crystal; case; method; remark; result
elementary step *CH3CCHCCH2 → *CH3CCHCCH + *H over Sc/Si-terminated ScSi(010) (lattice parameters ordered c < a < b); -; optB88-vdW//rev-vdW-DF2; not checked against measurements; surface reaction energy ΔE, each adsorbate in its own cell -0.03 eV
amorphous SiO2 with one OH group to six Si (modelled as Si36O75H6); reaction Si-OH + CH3OH → Si-OCH3 + H2O of one molecule with one Si-OH bond, lowest found in a search over such bonds; r2SCAN on r2SCAN+rVV10 geometries; "the same calculation in r2SCAN+rVV10 missed its lab check on reaction energies; the glass is a bond-switching model"; reaction energy (relative to the gas-phase molecule and pristine glass, by-product in the gas phase, negative if exothermic) 0.00 eV